rhombohedral NbTaLi2O6 (R3)
functional: vdW-DF-cx
theoretical band gap: 3.46 eV

Sc2TaNbO8 (P2)
functional: DFT-PBEsol
theoretical band gap: 3.69 eV

(100)-oriented orthorhombic NiRu5 surface (Pmn21), film 6.8 angstroms in thickness
functional: DFT-PBE
theoretical band gap: 0.00 eV

monoclinic SnHfS2Se2 (P2/m)
functional: r2SCAN+rVV10
theoretical band gap: 0.00 eV

(001)-oriented monoclinic AuTeI surface (P21/c), film 14.3 angstroms in thickness
functional: DFT-PBEsol
theoretical band gap: 0.87 eV
experimental value: bulk AuTeI (P21/c): optical gap 0.9 eV (approximate value, spectral reflectance)

(010)-oriented monoclinic AlGa3As4 surface (Cm), film 6.1 angstroms in thickness
functional: HSE06@PBE
theoretical band gap: 0.92 eV
experimental value: Ga0.75Al0.25As (alloy, F-43m): band gap 1.81 eV (film, 300 K, direct, reflectivity)

magnesium metasilicate (MgSiO3), (100) thin film, with a thickness of about 12 Å, orientation given in the ordered crystal's own axes
functional: DFT-PBE
theoretical band gap: 4.60 eV

orthorhombic ditantalum pentoxide (Ta2O5) (Pmmn), (010) surface, film 6.5 angstroms in thickness
functional: HSE06@PBE
theoretical band gap: 3.78 eV
experimental value: bulk Ta2O5 (phase not stated): band gap 4.0 eV

cubic Na3OCl (Pm-3m)
functional: PW91
theoretical band gap: 2.12 eV

(11-20)-oriented trigonal barium silicide surface, film 8.1 angstroms in thickness
functional: RPBE+D3
theoretical band gap: 0.00 eV
experimental value: bulk BaSi2 (orthorhombic BaSi2 type, Pnma): band gap 1.3 eV (300 K, indirect)

(0001)-oriented rhombohedral Ni2Fe3 surface (R-3m), film 12.3 angstroms in thickness
functional: DFT-PBEsol
theoretical band gap: 0.00 eV

orthorhombic AlInN2 (Pmn21)
functional: HSEsol
theoretical band gap: 2.03 eV
experimental value: Al0.5In0.5N (alloy, wurtzite, P63mc): optical gap 2.56 eV (film, sputtered on sapphire, degenerate n-type 10^20-10^21 cm-3, Burstein-Moss shifted)

(0001)-oriented trigonal Co2Fe surface (P-3m1), film 6.1 angstroms in thickness
functional: DFT-PBEsol
theoretical band gap: 0.00 eV

rock-salt lithium iodide
functional: HSEsol
theoretical band gap: 5.27 eV
experimental value: band gap 6.1 eV (NaCl structure)

aluminium nitride (AlN)
functional: DFT-r2SCAN
theoretical band gap: 4.88 eV
experimental value: band gap 6.2 eV (adamantine, 300 K)

orthorhombic Li2CsCl3 (Cmcm)
functional: MS2
theoretical band gap: 6.33 eV

orthorhombic Sn2Ag3Cd3 (Pmm2)
functional: rSCAN
theoretical band gap: 0.00 eV

monoclinic La2BaCl8 (C2/m)
functional: PBE+D3(BJ)
theoretical band gap: 3.95 eV

HfZr2Se6 (R-3), sheet, 4 layers
functional: r2SCAN+D3(BJ)
theoretical band gap: 0.74 eV

(11-20)-oriented trigonal ZnCdTe2 surface (P3m1), film 9.0 angstroms in thickness
functional: HSE06@PBE
theoretical band gap: 2.44 eV

(010)-oriented orthorhombic PtHfGe2 surface (Pmn21), film 11.5 angstroms in thickness
functional: DFT (LDA)
theoretical band gap: 0.00 eV

indium monoantimonide (InSb)
functional: HSEsol
theoretical band gap: 0.00 eV
experimental value: band gap 0.17 eV (ZnS type, 298 K)

(110)-oriented orthorhombic AlGa2Sb3 surface (C2221), film 5.8 angstroms in thickness
functional: DFT-PBEsol
theoretical band gap: 0.36 eV

orthorhombic SnSiO4 (Pnc2)
functional: HSE06@PBE
theoretical band gap: 4.49 eV